Calculated properties

wurtzite gallium mononitride (space group P63mc, #186), manganese-lithium pair (Mn_Ga–Li_Ga), charge 0, spin 1, about Cs symmetry, nucleus: Ga with 4 N at 1.92 to 2.00 Å, 3.18 Å from the atom with the most spin, mean of 2 alike; DD-PBE0 on HSE06 geometries (remark: the isotropic part lacks core polarization); isotropic hyperfine parameter a(⁶⁹Ga) 32.5 MHz; b(⁶⁹Ga) (axial hf term, A∥ = a + 2b) 2.34 MHz